Computed values

| Formula | Symmetry | Case | Functional | Remark | Result |
|---|---|---|---|---|---|
| WTiSi2(100) surface | Imm2 | 9.3 Å thick layer | PBE | - | DOS near EF (about ±0.2 eV) 0.533 states/eV per atom |
| Ru | Fm-3m | Au substituting for Ru, 1 in 27 | r2SCAN | - | DOS near EF (about ±0.4 eV) 0.977 states/eV per atom |
| Ti2CN(11-20) surface | R-3m | 7.5 Å thick layer | WC | - | DOS near EF (about ±0.2 eV) 0.335 states/eV per atom |
| TlGaSeTe | R3m | 2D slab, 2 monolayers | PBE+D3(BJ) | doubtful | E_vac − E_CBM 5.5 eV |
| MnCoSi(100) surface | Pnma | 5.6 Å thick layer | BLYP | - | electron work function 3.3 eV |
| MnP-type tungsten phosphide(100) surface | - | 5.7 Å thick layer | MACE-MPA-0 (machine-learned potential) | - | γ_surf 2.3 J/m^2 |
| SiGe | Pmma | - | PBEsol | - | formation enthalpy 0.0 eV/atom |
| body-centered cubic nickel | - | - | LDA | doubtful | DOS near EF (about ±0.4 eV) 1.768 states/eV per atom; spin polarization near the Fermi level -30.47 % |
| Ba2FeNbO6 | P4/mmm | Pb substituting for Ba, 1 in 6 | PBEsol | not the ground state | DOS near EF (about ±0.4 eV) 0.234 states/eV per atom; spin polarization near the Fermi level -37.55 %; total magnetization of the cell 11.65 Bohr magnetons; largest atomic spin magnetic moment 3.159 Bohr magnetons |
| NaLiAg8Cl10 | P-1 | - | PBE | - | electron band mass 0.30 m_e |
| Sn2Si6C7Ge | P3m1 | vanadium replacing Sn (site 1 of 2), V doping level: 16.7% | LDA | - | DOS near EF (about ±0.4 eV) 0.156 states/eV per atom; spin polarization near the Fermi level 23.42 %; total magnetization of the cell 1.214 Bohr magnetons; largest atomic spin magnetic moment 0.999 Bohr magnetons |
| V5S4 | I4/m | N replacing S, 1 in every 12 substituted | r2SCAN | - | ΔE_sub 1.1 eV |